DFT results

HSE06 predicts that a Ga atom (bonded to 4 O at 1.81 to 1.89 Å; 1.8 Å from the defect's centre; 4.4 Å into the amorphous InGaZnO4 from the interface) at a Ga vacancy with added 3 H (charge 0; 3.0 Å into the amorphous InGaZnO4 from the interface) in a stack of a-SiO<sub>2</sub> on a-InGaZnO<sub>4</sub> (remark: one small model of the interface; includes a wider rearrangement of the stack; an unsure alignment; atoms move off their sites) has a gallium partial atomic charge (IAO scheme, ground state) of 1.12 e.